Simulation summary

Formula; Symmetry; System; Theory; Result; experiment
4H-Ge; P63/mmc; +1.5% shear strain between [11-20] and [1-100]; TPSS; "589 nm extinction coefficient 2.033; n(193 nm) 0.794; 193 nm extinction coefficient 2.548"; unstrained Ge (Fd-3m): refractive index = 3.99 (298 K)
Ti2FeIr2CuGa2; I-4; -; DFT-PBEsol; enthalpy of formation -0.56 eV atom⁻¹; -
Mn2Fe3Ni5; P4/mmm; -; DFT-PBEsol; compression modulus 204 GPa; -
MgAl2SnO6; P-3m1; -; HSE06+D3; average volume per atom 11.2 Å³/atom; -
RbCaSbBr6; P-31m; -; DFT-HSE06; average volume per atom 39.9 Å³/atom; -
RuGa2; Fddd; -; DFT-PBEsol; average volume per atom 14.0 Å³/atom; -
SrAu2GeO4; I222; -; GW (G0W0@r2SCAN); "calculated direct band gap 2.542 eV; median energy of optical transitions 7.230 eV"; -
BeCd3Te4; I-42m; under +3.38% shear between [100] and [001]; LC-ωPBE; calculated direct band gap 6.294 eV; -